Calculated properties

Al(Me-amd)(CH₃)(ads) → Al(CH₃)(ads) + Me-amd(ads) on RhAl(110) (Al/Rh-terminated), Me-amd: N,N'-dimethylacetamidinate by harmonic transition-state theory on RPBE//rev-vdW-DF2 => lg(k_fwd/s⁻¹) at 200 °C 5.7, lg(k_fwd/s⁻¹) at 300 °C 6.7, lg(k_fwd/s⁻¹) at 400 °C 7.4, log10 of the backward rate constant in site⁻¹ s⁻¹ at 300 °C and unit coverages 8.0
reaction Ti(N(CH3)2)3(Cp)* → Ti(CH3NCH2)(N(CH3)2)2(Cp)* + H* on Si-terminated TiSi(210) (axes b < c < a) by harmonic transition-state theory on r2SCAN+rVV10//rev-vdW-DF2 (remark: the same calculation in rev-vdW-DF2 missed its lab check on barriers) => lg(k_fwd/s⁻¹) at 200 °C 4.7, lg(k_fwd/s⁻¹) at 300 °C 6.0, lg(k_fwd/s⁻¹) at 400 °C 6.9, log10 of the backward rate constant in site⁻¹ s⁻¹ at 300 °C and unit coverages 8.4, log10 of the reactive uptake coefficient per gas-surface collision at T = 300 °C -2.7
the reaction CH2N* → CH2* + N* on Mo(321) by harmonic transition-state theory on optB88-vdW//rev-vdW-DF2 (remark: the same calculation in rev-vdW-DF2 missed its lab check on barriers) => lg(k_fwd/s⁻¹) at 200 °C 6.9, lg(k_fwd/s⁻¹) at 300 °C 8.0, lg(k_fwd/s⁻¹) at 400 °C 8.8, log10 of the backward rate constant in site⁻¹ s⁻¹ at 300 °C and unit coverages 4.8
reaction WHCl₅* + H* → WCl₅* + H₂* on the W(110) surface by harmonic transition-state theory on RPBE//rev-vdW-DF2 (remark: a pose with a barely broken bond is lower; only an estimate, as no saddle converged) => log10 of the site-normalized forward rate constant in s⁻¹ at unit coverages, 200 °C -5.5, log10 of the site-normalized forward rate constant in s⁻¹ at unit coverages, 300 °C -2.4, log10 of the site-normalized forward rate constant in s⁻¹ at unit coverages, 400 °C -0.2
CHNH₂* → CHNH* + H* step on the Ni-terminated δ-Ni₂Si(100) slab (axes b < a < c) by harmonic transition-state theory on RPBE//rev-vdW-DF2 => lg(k_fwd/s⁻¹) at 200 °C 6.1, lg(k_fwd/s⁻¹) at 300 °C 7.4, lg(k_fwd/s⁻¹) at 400 °C 8.3, log10 of the backward rate constant in site⁻¹ s⁻¹ at 300 °C and unit coverages 4.2
surface reaction AlI(ads) → Al(ads) + I(ads) on Al/Ir-terminated IrAl(110) by harmonic transition-state theory on rev-vdW-DF2 (remark: this method missed its lab check on barriers) => lg(k_fwd/s⁻¹) at 200 °C 6.2, lg(k_fwd/s⁻¹) at 300 °C 7.2, lg(k_fwd/s⁻¹) at 400 °C 8.0, log10 of the backward rate constant in site⁻¹ s⁻¹ at 300 °C and unit coverages 9.2, log10 of the reactive uptake coefficient per gas-surface collision at T = 300 °C 0.0
H loss from adsorbed Mo(NH₂)Br₃ to give Mo(NH)Br₃* and H* on β-Mo₂N(001) with Mo/N termination by harmonic transition-state theory on optB88-vdW//rev-vdW-DF2 (remark: the same calculation in rev-vdW-DF2 missed its lab check on barriers) => lg(k_fwd/s⁻¹) at 200 °C 1.4, lg(k_fwd/s⁻¹) at 300 °C 3.5, lg(k_fwd/s⁻¹) at 400 °C 5.0
reaction CH₃CH(CH)NC(CH₃)NCH(CH)CH₃* + O* → CH₃CH(C)NC(CH₃)NCH(CH)CH₃* + OH* on the Co(0001) surface by harmonic transition-state theory on r2SCAN+rVV10//rev-vdW-DF2 (remark: the same calculation in rev-vdW-DF2 missed its lab check on barriers; its magnetic state may differ from rev-vdW-DF2's) => log10 of the site-normalized forward rate constant in s⁻¹ at unit coverages, 200 °C -2.9, log10 of the site-normalized forward rate constant in s⁻¹ at unit coverages, 300 °C 0.0, log10 of the site-normalized forward rate constant in s⁻¹ at unit coverages, 400 °C 2.0, log10 of the backward rate constant in site⁻¹ s⁻¹ at 300 °C and unit coverages 5.1
the reaction SiH3CH3* → CH3* + SiH3* on Co/Si-terminated CoSi(100) by harmonic transition-state theory on optB88-vdW//rev-vdW-DF2 (remark: the same calculation in rev-vdW-DF2 missed its lab check on barriers; it probably has a faster way to split) => lg(k_fwd/s⁻¹) at 200 °C 3.9, lg(k_fwd/s⁻¹) at 300 °C 5.4, lg(k_fwd/s⁻¹) at 400 °C 6.5, log10 of the backward rate constant in site⁻¹ s⁻¹ at 300 °C and unit coverages 6.0, log10 of the reactive uptake coefficient per gas-surface collision at T = 300 °C -1.6
reaction Ru(cymene)* + O* → Ru(cyclo[C(C(CH3)2)CHCHC(CH3)CHCH])* + OH* on Ru(10-11), cymene: p-cymene by harmonic transition-state theory on optB88-vdW//rev-vdW-DF2 (remark: the same calculation in rev-vdW-DF2 missed its lab check on barriers; the barrier may be too low, as DFT didn't follow the whole path) => log10 of the site-normalized forward rate constant in s⁻¹ at unit coverages, 200 °C -1.1, log10 of the site-normalized forward rate constant in s⁻¹ at unit coverages, 300 °C 1.5, log10 of the site-normalized forward rate constant in s⁻¹ at unit coverages, 400 °C 3.3, log10 of the backward rate constant in site⁻¹ s⁻¹ at 300 °C and unit coverages 2.0
Al(N(CH₃)₂)(CH₃)* decomposition to Al(N(CH₃)₂)* and CH₃* on aluminum-terminated Al₃Ti(110) by harmonic transition-state theory on optB88-vdW//rev-vdW-DF2 (remark: the same calculation in rev-vdW-DF2 missed its lab check on barriers) => lg(k_fwd/s⁻¹) at 200 °C -0.1, lg(k_fwd/s⁻¹) at 300 °C 2.2, lg(k_fwd/s⁻¹) at 400 °C 3.7, log10 of the backward rate constant in site⁻¹ s⁻¹ at 300 °C and unit coverages 10.1
O₃* → O₂* + O* on Ni(111) by harmonic transition-state theory on RPBE//rev-vdW-DF2 (remark: a stray imaginary mode, so a lower structure may lie near; it probably has a faster way to split; no saddle, as the path falls straight to the products) => lg(k_fwd/s⁻¹) at 200 °C 9.7, lg(k_fwd/s⁻¹) at 300 °C 10.2, lg(k_fwd/s⁻¹) at 400 °C 10.5
surface decomposition of SiClOH* to SiOH* + Cl* on the Si termination of tetragonal-phase MoSi₂(112) by harmonic transition-state theory on rev-vdW-DF2 (remark: this method missed its lab check on barriers) => lg(k_fwd/s⁻¹) at 200 °C 9.5, lg(k_fwd/s⁻¹) at 300 °C 10.2, lg(k_fwd/s⁻¹) at 400 °C 10.6
CH₃CCH(ads) → CH₃CC(ads) + H(ads) on Si-terminated IrSi(011) (axes b < a < c) by harmonic transition-state theory on optB88-vdW//rev-vdW-DF2 (remark: the same calculation in rev-vdW-DF2 missed its lab check on barriers) => lg(k_fwd/s⁻¹) at 200 °C 0.4, lg(k_fwd/s⁻¹) at 300 °C 2.7, lg(k_fwd/s⁻¹) at 400 °C 4.2, log10 of the backward rate constant in site⁻¹ s⁻¹ at 300 °C and unit coverages 6.3, log10 of the reactive uptake coefficient per gas-surface collision at T = 300 °C 0.0
elementary step CH₃CH(CH)NCH* → CH₃CHCH* + HCN* on CoAl(110) with mixed Al/Co termination by harmonic transition-state theory on r2SCAN+rVV10//rev-vdW-DF2 (remark: the same calculation in rev-vdW-DF2 missed its lab check on barriers; the slab's lower magnetic state isn't used) => lg(k_fwd/s⁻¹) at 200 °C 9.9, lg(k_fwd/s⁻¹) at 300 °C 10.5, lg(k_fwd/s⁻¹) at 400 °C 11.0, log10 of the backward rate constant in site⁻¹ s⁻¹ at 300 °C and unit coverages 0.5
CHNH₂* → CHNH* + H* on the Ni/Si-terminated NiSi(010) surface (lattice parameters b < a < c) by harmonic transition-state theory on rev-vdW-DF2 (remark: this method missed its lab check on barriers) => lg(k_fwd/s⁻¹) at 200 °C 5.9, lg(k_fwd/s⁻¹) at 300 °C 7.1, lg(k_fwd/s⁻¹) at 400 °C 8.0, log10 of the backward rate constant in site⁻¹ s⁻¹ at 300 °C and unit coverages 4.1